MnAs(10-10)/NaBr(100) stack by r2SCAN+rVV10 => shortest distance across the interface 2.77 Å, interface dipole (ID) 0.879 eV
TiO2(100) (P4_2/mnm)/Te2SO7(010) stack by r2SCAN+rVV10 => work of interfacial separation 0.317 J m-2, shortest distance across the interface 2.21 Å, interface dipole (ID) 1.04 eV
NaI(100)/TmNiSb(100) stack by r2SCAN+rVV10 => work of interfacial separation 0.946 J m-2, shortest distance across the interface 2.77 Å, interface dipole (ID) -1.34 eV
olivine Cd2GeO4 by derived from HSE06 and from an estimate of the branch point (r2SCAN) => EBP − E_CBM (shifted) 0.25 eV
R-3c AlF3(01-12) on R-3 BaSnF6(01-12), fit 2 by r2SCAN+rVV10 with HSE06 band edges => VBM of the film relative to the substrate -0.0815 eV, CBM of the film relative to the substrate 2.91 eV
SrF2(110)/Y3Al5O12(110) stack by r2SCAN+rVV10 => shortest distance across the interface 1.77 Å
amorphous Be2Y2O5 on 4H-SiC by DFT (r2SCAN) (remark: a learned potential made the glass) => volumetric mass density of the gate dielectric 4.35 g/cc, optical dielectric constant of the insulator 3.49
HoCoNi2Be2 (Cmmm), (100) surface by DFT (r2SCAN) => specific surface energy 2.30 J m-2
InAs/GaP0.125Sb0.875 interface (substrate: InP(001)) by HSE06 + SOC => CBM of the second layer relative to the first layer 0.990 eV, VBM of the first layer relative to the second layer -0.535 eV, computed energy gap of the first layer 0.319 eV, computed energy gap of the second layer 0.773 eV
Fm-3m NaCl(110) on P-62m CaP(10-10), fit 2 by r2SCAN+rVV10 with HSE06 band edges => VBM of the film relative to the substrate -4.07 eV, CBM of the film relative to the substrate 1.59 eV
Mg solute in Cu by DFT (r2SCAN) => concentration coefficient of the stacking fault energy (SFE) -2.52 mJ/m² per at.%, SFE of the solute-free matrix 51.1 mJ/m², ΔV per solute atom 5.38 Å^3
MgO2H2(0001) on a hexagonal CdS(0001)A substrate by r2SCAN+rVV10 with HSE06 band edges => VBM of the film relative to the substrate -0.785 eV, CBM of the film relative to the substrate 3.57 eV
TaS2(0001)/hexagonal GaN(0001)A stack, coincidence cell 2 by r2SCAN+rVV10 => shortest distance across the interface 1.62 Å, interface dipole (ID) 1.11 eV
MgCl2(0001) on a DyCl3(001) substrate, coincidence cell 2 by r2SCAN+rVV10 with HSE06 band edges (remark: 4f levels left out) => VBM of the film relative to the substrate -0.253 eV, CBM of the film relative to the substrate 1.96 eV
Ba2Nb5O9(001)/BaZrO3(100) contact by r2SCAN+rVV10 with HSE06 band edges (remark: this method failed a lab check: a barrier's change between two metals on one substrate) => ΦBn 1.31 eV, ΦBp 3.37 eV
rhombohedral Al2O3(01-12)/HfO2(001) (Pbca) stack by r2SCAN+rVV10 => work of interfacial separation 3.09 J m-2, shortest distance across the interface 1.77 Å, interface dipole (ID) -1.19 eV
ordered Hg0.5Cd0.5S (I-42d) by an optimally tuned hybrid (PBE-based, with a spin-orbit correction) => computed difference between the minimum direct gap and the fundamental gap with the optimally tuned hybrid functional 0.00 eV
ZrS2/PtS2 bilayer by r2SCAN+rVV10 with HSE06 band edges => CBM of the top layer relative to the bottom layer -0.711 eV
Sr2ZnN2(001) on a rhombohedral MoS2(0001) substrate by r2SCAN+rVV10 with HSE06 band edges => VBM of the film relative to the substrate 0.666 eV, CBM of the film relative to the substrate 0.876 eV
TiO2(110) (P4_2/mnm)/CdCN2(01-12) stack by r2SCAN+rVV10 => work of interfacial separation 0.626 J m-2, shortest distance across the interface 1.99 Å, interface dipole (ID) 1.07 eV
TmMg(110)/Ga2Te5(121) stack by r2SCAN+rVV10 => shortest distance across the interface 2.60 Å, interface dipole (ID) -1.08 eV
Pt3Be gate electrode on a-HfO2 by DFT (r2SCAN) (remark: a learned potential made the glass; this method failed a lab check: effective work function on HfO₂) => EWF 4.81 eV
Au(100)/Ba2SnO4(001) stack by r2SCAN+rVV10 (remark: this method failed a lab check: work of separation) => work of interfacial separation 0.750 J m-2
IrPtBe4 (F222) by DFT (r2SCAN) => D_calc 11.44 g/cc, energy above the lowest-energy combination of other phases 21 meV/atom, atomization energy per atom 5.28 eV atom⁻¹, electronic DOS g(EF) 0.23 per eV per atom